Formula  Symmetry  Case  Method  Remark  Smallest-magnitude principal value of the ¹⁷O hyperfine tensor [MHz]  ¹⁷O principal hyperfine coupling constant (middle by magnitude) [MHz]  Largest-magnitude principal value of the ¹⁷O hyperfine tensor [MHz]  A_iso^core(¹⁷O) [MHz]
monoclinic HfO2  P21/c, No. 14  titanium-carbon pair (Ti_Hf–C_O), charge +1, spin 1/2, on the O site with 3 Hf at a mean 2.08 Å, about C1 symmetry, nucleus: O with 2 Hf at 2.01 to 2.02 Å and 1 Ti at 2.23 Å, 2.59 Å from the atom with the most spin  DFT-HSE06  this charge is never the stable one  -4.39  -4.74  -21.6  4.36
ordered Hf0.5Zr0.5O2  Pc, No. 7  tantalum-strontium pair (Ta_Hf–Sr_Hf), polar orthorhombic phase, Hf and Zr in alternate (001) planes, charge -2, spin 1/2, about C1 symmetry, nucleus: O with 1 Ta at 2.02 Å, 2 Zr at 2.09 to 2.19 Å and 1 Sr at 2.48 Å, 2.02 Å from the atom with the most spin  DFT-HSE06  -  -1.61  4.66  6.62  -0.16
alpha-Al2O3  R-3c, No. 167  copper-nitrogen pair (Cu_i–N_O), charge +2, spin 1, about C1 symmetry, nucleus: O with 4 Al at 1.86 to 1.99 Å, 4.59 Å from the atom with the most spin  DFT-HSE06  -  -2.33  -2.33  -8.56  1.56
β-Ga2O3  C2/m  Li on Ga's site next to N on O's site, charge +1, spin 1, on the Ga site with 4 O at a mean 1.84 Å and the O site with 3 Ga at a mean 1.91 Å, about C1 symmetry, nucleus: O with 1 N at 1.27 Å, 1 Li at 1.92 Å and 1 Ga at 1.99 Å, 1.27 Å from the atom with the most spin  DFT-HSE06  -  13.2  -31.1  -52.6  28.8